Calculated properties

Cu₅PtTaTi (Pmm2) by PET-OMat-S (machine-learned potential) => ΔEf -0.05 eV atom⁻¹
In₆Pd (P4/mmm) by LDA+SOC => ΔEf -0.13 eV atom⁻¹
Ni₅Ti (Cmmm) by DFT (PBEsol) => ΔEf -0.32 eV atom⁻¹
Ni₇Si (Fm3̄m) by PET-OMat-S (machine-learned potential) => ΔEf -0.21 eV atom⁻¹
NaSeO2F (P21/m) by r2SCAN meta-GGA => ΔEf -1.60 eV atom⁻¹
F₆IrSn (R3̄) by DFT (PBEsol) => ΔEf -1.76 eV atom⁻¹
Sn4SiS4Se6 (P3m1) by r2SCAN meta-GGA (remark: doubtful: it includes the strain energy of another functional's geometry) => ΔEf -0.40 eV atom⁻¹
PtNiAl2 (Pm-3m) by r2SCAN meta-GGA => ΔEf -0.85 eV atom⁻¹
MoSSe₃Sn (Pm) by MS-PBEl (remark: doubtful: it includes the strain energy of another functional's geometry) => ΔEf -0.26 eV atom⁻¹
AgBaPS₄ (I4̄) by BLYP (remark: doubtful: it includes the strain energy of another functional's geometry) => ΔEf -0.80 eV atom⁻¹
Ti3Ru4Ir2Al3 (P-3m1) by r2SCAN meta-GGA (remark: doubtful: it includes the strain energy of another functional's geometry) => ΔEf -1.01 eV atom⁻¹
Co₅FeGa₂ (I4/mmm) by r2SCAN meta-GGA => ΔEf -0.16 eV atom⁻¹
AsPd₅ (C2/m) by DFT (PBEsol) => ΔEf -0.28 eV atom⁻¹
PbCd3S4 (Pm) by PET-OMat-S (machine-learned potential) => ΔEf -0.55 eV atom⁻¹
Cd₂Mg₃Se₅ (I4̄m2) by DFT (PBEsol) => ΔEf -0.95 eV atom⁻¹
Cr₆Hf₅Ti₃ (Pm) by PET-OMat-S (machine-learned potential) => ΔEf 0.10 eV atom⁻¹